crystal & space group & system & functional & remark & result \\
\hline
cubic W & Im-3m & under a constant hydrostatic tension of 2 GPa, in tension along [111], other stresses relaxed, stress and strain counted from the hydrostatic state & DFT-r2SCAN & - & strain enthalpy (at 15% tensile strain) 276.7 meV/atom; strain enthalpy (at 17.5% tensile strain) 355.5 meV/atom; strain enthalpy (at 20% tensile strain) 440.1 meV/atom; strain enthalpy (at 22.5% tensile strain) 529.3 meV/atom; strain enthalpy (at 25% tensile strain) 621.1 meV/atom; strain enthalpy (at 27.5% tensile strain) 712.7 meV/atom \\
wurtzite AlN & P6_3mc & Al-site Mg complexed with N-site O (MgAl–ON), charge 0, atom: N with 3 Al at 1.84 to 1.85 Å and 1 Mg at 2.00 Å, 2.0 Å from the defect & HSE06 ΔSCF on r²SCAN geometries & such values missed their lab check & core-level N 1s binding-energy shift (relative to the perfect crystal) -0.69 eV \\
gas-phase reaction AlH2Cl → AlH + HCl & - & - & rev-vdW-DF2//PBE0-D3(BJ) & the same calculation in ωB97M-V missed its lab check on main-group barriers; the saddle lies below the separated products & activation enthalpy at 298 K (one step) 254.9 kJ/mol \\
gaseous tris(tert-butoxy)(hydroxy)silane (Si(OH)(OtBu)3) & - & O atom (bonded to C and Si; one of 3 alike), isolated molecule & HSE06 ΔSCF on r²SCAN+rVV10 geometries & - & core-level O 1s binding energy (from the vacuum level, calibrated to one measured line) 537.11 eV; core-level O 1s binding-energy shift (relative to O bonded to 2 H in gaseous H2O) -2.79 eV \\
wurtzite Al0.75Sc0.25N with Be on 18.8% of the cation sites and compensating vacancies on 6.25% of the N sites & - & stress-free, one quasi-random Al27Sc12Be9N45 cell & HSE06 on r²SCAN+rVV10 geometries & this method missed its lab check & calculated band gap (counting any defect levels) 3.13 eV \\
In_n (n = 6) on O-precovered Ru(0001) (¼ ML O in hcp hollows, 2×2 periodicity) & - & lowest form found, unreacted with the surface & DFT-PBEsol & the same calculation in r2SCAN+rVV10 missed its lab check; a larger cell may hold a lower, longer shape & binding energy per atom against isolated adatoms (positive if bound) 0.12 eV; energy to detach one atom as an isolated adatom 0.10 eV; binding energy per atom against free atoms (positive if bound) 3.22 eV; energy to split into adsorbed clusters of 4 and 2 atoms 0.05 eV; energy to split into adsorbed clusters of 3 and 3 atoms -0.21 eV \\
substitutional silicon impurity on a host site 4.0 Å below the stepped (321) face of molybdenum & - & - & rev-vdW-DF2 & - & height of Si above the clean surface's top atoms -4.05 Å; displacement of Si from the lattice site 0.05 Å; distance from Si to the nearest Mo 2.70 Å; Bader charge of Si -0.41 e; largest displacement of a host atom 0.07 Å \\
[La(C2H4O7P2)(H2O)5]- in aqueous media & - & distorted dodecahedral, singlet, ligand bound by 3 phosphoryl O, protonated at alcohol O; ligand, in any protonation state: 1-hydroxyethane-1,1-diphosphonate & ωB97M-V/SMD//B3LYP-D4 with no outer waters & - & lowest Wiberg bond order from La to the ligand's phosphoryl O 0.28; highest Wiberg bond order from La to the ligand's phosphoryl O 0.38; lowest Wiberg bond order from La to water 0.22; highest Wiberg bond order from La to water 0.26 \\
RuAl(110) (clean surface) & - & Cl atom (in Cl2MoO2; bonded to Mo, and to Ru of the surface) of reacted MoO2Cl2 (split into Cl2MoO (on Al and Ru) and O (on Al and Ru)), coverage 1.00 per nm² & RPBE ΔSCF on r²SCAN+rVV10 geometries & its lab check passed, but had no case like this; other products may be lower & core-level Cl 2p3/2 binding energy (from the Fermi level, calibrated to one measured line) 198.83 eV \\
gas-phase ion-pair formation e⁻ + CuCp(NCMe) → Cu(NCMe)⁺ + Cp⁻ + e⁻ & - & NCMe: acetonitrile & B2GP-PLYP-D3(BJ)//ωB97X-D3(BJ) & not checked against measurements & thermochemical threshold energy at 0 K 7.23 eV \\
rearranged form of α-cristobalite SiO2(101) with NH2, after replacing 0.6 NH2 per nm² by Cl & - & reaction NH2(surface) + HCl(g) → Cl(surface) + NH3(g), 1.63 nm² cell & RPBE//r²SCAN+rVV10 & not checked against measurements; the surface is metastable, as it has a lower form & mean reaction energy (from zero up to this coverage) -0.31 eV \\
a-In-Ga-O (cation ratio In:Ga = 2:1) & - & O atom (bonded to 2 In and 1 Ga; 2.86 Å from the defect) at interstitial H (charge +1; as a hydroxyl; nearest metals Ga at 2.5 Å, Ga at 2.6 Å, In at 2.7 Å, In at 2.8 Å and In at 2.9 Å) & DFT-r2SCAN & such values missed their lab check; a learned potential made the glass & quadrupole coupling C_Q of ¹⁷O 5.30 MHz; field-gradient asymmetry η 0.59 \\